Calculated properties

[DFT-HSE06] GaN, Fe–As complex (Fe_Ga–As_N), charge -1, spin 2, about C1 symmetry, nucleus: Ga with 4 N at 1.90 to 1.96 Å, 3.27 Å from the atom with the most spin (remark: the isotropic part lacks core polarization): smallest-magnitude principal value of the ⁶⁹Ga hyperfine tensor = 7.76 MHz, intermediate-magnitude principal value of the ⁶⁹Ga hyperfine tensor = 8.57 MHz, largest-magnitude principal value of the ⁶⁹Ga hyperfine tensor = 10.2 MHz
[DFT-HSE06] GaAs, Si–O complex (Si_As–O_As), charge -1, spin 1/2, about C1 symmetry, nucleus: Ga with 4 As at 2.45 to 2.46 Å, 4.05 Å from the atom with the most spin, the lower in isotropic coupling's size of 2 such (remark: this charge is never the stable one; the isotropic part lacks core polarization): smallest-magnitude principal value of the ⁶⁹Ga hyperfine tensor = 112 MHz, intermediate-magnitude principal value of the ⁶⁹Ga hyperfine tensor = 114 MHz, largest-magnitude principal value of the ⁶⁹Ga hyperfine tensor = 130 MHz
[DFT-HSE06] monoclinic Ga2O3, Hg atom occupying a Ga lattice site (Hg_Ga), charge +1, spin 1, on the Ga site with 6 O at a mean 2.00 Å, about Cs symmetry, nucleus: Ga with 4 O at 1.82 to 1.86 Å, 3.39 Å from the atom with the most spin, mean of 2 alike (remark: the isotropic part lacks core polarization): smallest-magnitude principal value of the ⁶⁹Ga hyperfine tensor = -17.3 MHz, intermediate-magnitude principal value of the ⁶⁹Ga hyperfine tensor = -19.9 MHz, largest-magnitude principal value of the ⁶⁹Ga hyperfine tensor = -20.4 MHz